Task: estimate the HSE06+D3(BJ) result for SSe3Ta4Zr4 (I4mm).
Answer: volume 18.4 Å³/atom

Task: estimate the r²SCAN result for AsO4Ta (Cm).
Answer: formation enthalpy -2.20 eV per atom